DFT results

compound  system  method  remark  ΔRA relative to the clean boundary [fΩ m²]  resistance-area product [fΩ m²]  ⟨R⟩, average electron reflection probability [%]  ballistic Landauer conductance per unit area [×10¹⁵ S/m²]
Al at the (310)[001] Σ5 STGB of bcc Mo  solute in place of Mo, solute density per area 3.19 nm⁻²  PBEsol + Landauer transport  the same calculation in r2SCAN missed its lab check on pure metals' clean boundaries; may not be converged  0.317  0.955  54.8  0.5733
molybdenum at the Σ5 [001](310) symmetrical tilt grain boundary in fcc rhodium  solute in place of Rh, solute density per area 1.09 nm⁻²  r2SCAN + Landauer transport  this method missed its lab check on pure metals' clean boundaries; may not be converged  0.028  0.553  56.7  1.025